CoTiCl6 in R-3; optB86b-vdW+SOC; net moment: 0.37 μB per atom
Hg4SSeTe2 in I-4; r²SCAN; volume: 31.5 Å³ per atom
Pb4GeS5 in I4; PBEsol; mean electron mass: 0.36 electron masses
2H-NbTe2 in P63/mmc; r²SCAN-L; density of states within about 0.2 eV of the Fermi level: 1.047 states/eV per atom
CO2 in P42/mnm, 8 GPa; DSH; calculated smallest direct gap: 12.17 eV
SrCuO6I in P-31c, (0001) in-plane biaxial strain of -3%; r²SCAN (remark: doubtful: the average over energy may be far from the value at the Fermi level itself, and can even change the other way); density of states within about 0.4 eV of the Fermi level: 0.556 states/eV per atom
Pb4SnSe3Te2 in I4mm, +1% biaxial strain in the (001) plane; sX-LDA; calculated band gap: 0.54 eV
SrGa6 in Pm-3m; PBEsol; calculated band gap: 0.00 eV